Relaxed structures from a DFT study of PF2 adsorbed on Al-terminated NiAl(100)

They can include metastable forms and reference structures, such as a clean host or a free molecule. Learned potentials proposed many of the starting structures, and made any amorphous part.

A slab (Al48F2Ni36P), relaxed in rev-vdW-DF2 with the first 48 atoms held:
87
Lattice="10.3862 0 0 -3.9947 9.5872 0 0 0 25" pbc="T T F"
Al 1.997 0.4 6
Al 5.992 1.198 6
Al -0.399 1.997 6
Al 3.595 2.796 6
Al 7.59 3.595 6
Al 1.198 4.394 6
Al 5.193 5.193 6
Al -1.198 5.992 6
Al 2.796 6.791 6
Al 6.791 7.59 6
Al 0.399 8.389 6
Al 4.394 9.188 6
Ni 0 0 7.44
Ni 3.995 0.799 7.44
Ni 7.989 1.598 7.44
Ni 1.598 2.397 7.44
Ni 5.593 3.196 7.44
Ni -0.799 3.995 7.44
Ni 3.196 4.794 7.44
Ni 7.19 5.593 7.44
Ni 0.799 6.392 7.44
Ni 4.794 7.19 7.44
Ni -1.598 7.989 7.44
Ni 2.397 8.788 7.44
Al 1.997 0.4 8.881
Al 5.992 1.198 8.881
Al -0.399 1.997 8.881
Al 3.595 2.796 8.881
Al 7.59 3.595 8.881
Al 1.198 4.394 8.881
Al 5.193 5.193 8.881
Al -1.198 5.992 8.881
Al 2.796 6.791 8.881
Al 6.791 7.59 8.881
Al 0.399 8.389 8.881
Al 4.394 9.188 8.881
Ni 0 0 10.321
Ni 3.995 0.799 10.321
Ni 7.989 1.598 10.321
Ni 1.598 2.397 10.321
Ni 5.593 3.196 10.321
Ni -0.799 3.995 10.321
Ni 3.196 4.794 10.321
Ni 7.19 5.593 10.321
Ni 0.799 6.392 10.321
Ni 4.794 7.19 10.321
Ni -1.598 7.989 10.321
Ni 2.397 8.788 10.321
Al 2.022 0.428 11.766
Al 6.004 1.199 11.754
Al -0.386 2.019 11.799
Al 3.578 2.801 11.787
Al 7.607 3.591 11.787
Al 1.185 4.373 11.799
Al 5.181 5.193 11.754
Al -1.223 5.963 11.766
Al 2.782 6.772 11.768
Al 6.787 7.579 11.752
Al 0.404 8.4 11.752
Al 4.408 9.207 11.767
Ni 0.076 0.013 13.19
Ni 5.592 3.197 13.152
Ni 0.723 6.379 13.191
Ni 4.775 7.197 13.223
Ni -1.598 7.989 13.16
Ni 2.415 8.783 13.223
Ni 4.043 0.842 13.291
Ni 7.978 1.624 13.327
Ni 3.207 4.767 13.328
Ni 7.142 5.55 13.292
Ni 1.638 2.413 13.384
Ni -0.839 3.979 13.384
Al 2.053 0.37 14.622
Al 6.028 1.09 14.607
Al -0.394 1.947 14.644
Al 1.192 4.444 14.645
Al 5.157 5.303 14.608
Al -1.254 6.021 14.622
Al 2.723 6.824 14.583
Al 6.823 7.623 14.561
Al 0.367 8.357 14.561
Al 4.467 9.155 14.583
Al 3.702 2.81 14.729
Al 7.483 3.581 14.729
F 6.01 1.14 16.381
F 5.175 5.253 16.38
P 5.593 3.195 16.472

A slab (Al48F2Ni36P), relaxed in rev-vdW-DF2 with the first 48 atoms held:
87
Lattice="10.3862 0 0 -3.9947 9.5872 0 0 0 25" pbc="T T F"
Al 1.997 0.4 6
Al 5.992 1.198 6
Al -0.399 1.997 6
Al 3.595 2.796 6
Al 7.59 3.595 6
Al 1.198 4.394 6
Al 5.193 5.193 6
Al -1.198 5.992 6
Al 2.796 6.791 6
Al 6.791 7.59 6
Al 0.399 8.389 6
Al 4.394 9.188 6
Ni 0 0 7.44
Ni 3.995 0.799 7.44
Ni 7.989 1.598 7.44
Ni 1.598 2.397 7.44
Ni 5.593 3.196 7.44
Ni -0.799 3.995 7.44
Ni 3.196 4.794 7.44
Ni 7.19 5.593 7.44
Ni 0.799 6.392 7.44
Ni 4.794 7.19 7.44
Ni -1.598 7.989 7.44
Ni 2.397 8.788 7.44
Al 1.997 0.4 8.881
Al 5.992 1.198 8.881
Al -0.399 1.997 8.881
Al 3.595 2.796 8.881
Al 7.59 3.595 8.881
Al 1.198 4.394 8.881
Al 5.193 5.193 8.881
Al -1.198 5.992 8.881
Al 2.796 6.791 8.881
Al 6.791 7.59 8.881
Al 0.399 8.389 8.881
Al 4.394 9.188 8.881
Ni 0 0 10.321
Ni 3.995 0.799 10.321
Ni 7.989 1.598 10.321
Ni 1.598 2.397 10.321
Ni 5.593 3.196 10.321
Ni -0.799 3.995 10.321
Ni 3.196 4.794 10.321
Ni 7.19 5.593 10.321
Ni 0.799 6.392 10.321
Ni 4.794 7.19 10.321
Ni -1.598 7.989 10.321
Ni 2.397 8.788 10.321
Al 2.002 0.396 11.755
Al 5.992 1.199 11.777
Al -0.404 2 11.755
Al 3.6 2.805 11.768
Al 7.599 3.59 11.779
Al 1.205 4.402 11.768
Al 5.21 5.182 11.769
Al -1.199 5.992 11.778
Al 2.779 6.802 11.769
Al 6.785 7.582 11.768
Al 0.391 8.395 11.779
Al 4.389 9.179 11.767
Ni 0.008 0.011 13.209
Ni 3.983 0.819 13.247
Ni 8.001 1.578 13.248
Ni 1.591 2.386 13.209
Ni -0.776 3.991 13.248
Ni 3.233 4.85 13.237
Ni 4.756 7.134 13.237
Ni -1.621 7.992 13.248
Ni 5.614 3.185 13.286
Ni 7.209 5.578 13.286
Ni 0.78 6.406 13.285
Ni 2.376 8.8 13.285
Al 1.982 0.409 14.611
Al 5.992 1.198 14.639
Al -0.384 1.987 14.611
Al 3.568 2.822 14.583
Al 7.64 3.562 14.636
Al 1.233 4.38 14.583
Al -1.198 5.992 14.639
Al 6.757 7.605 14.583
Al 0.35 8.422 14.635
Al 4.421 9.162 14.583
Al 5.266 5.145 14.667
Al 2.723 6.84 14.665
P 3.993 5.993 16.496
F 3.325 5.001 17.579
F 4.652 6.987 17.582
